[DFT (r2SCAN)] La2LiN6 (C2/m, no. 12): ΔEf = -0.7 eV atom⁻¹
[DFT (r2SCAN)] TlPdNd (P-62m, no. 189): average screening contribution to the Pd 3d5/2 shift = 0.71 eV
[DFT (PBEsol)] PdBaH3 (I4/mcm, no. 140): ΔEf = -0.6 eV atom⁻¹
[Boltzmann equation in PET-OMat, on a structure that the potential relaxed and DFT didn't] UCs2O4 (I4/mmm, no. 139), temperature: 300: mean lattice thermal conductivity κL at 300 K (BTE, machine learning potential) = 3.14 W m-1 K-1, lattice contribution to the thermal conductivity at 300 K, maximum over all directions (Boltzmann transport, machine-learnt potential) = 4.31 W m-1 K-1, lattice contribution to the thermal conductivity at 300 K, minimized over direction (Boltzmann equation, ML interatomic potential) = 0.81 W m-1 K-1, highest-to-lowest directional ratio of lattice thermal conductivity κl at 300 K obtained by solving the BTE with a machine learning potential (MLP) = 5.33, isotropic average of κl at 300 K in the absence of isotopic disorder (MLFF-based Boltzmann transport calculation) = 3.15 W m-1 K-1, mode-averaged relative phonon linewidth ⟨Γ/ω⟩ (MLFF + BTE, 300 K) = 3.3 %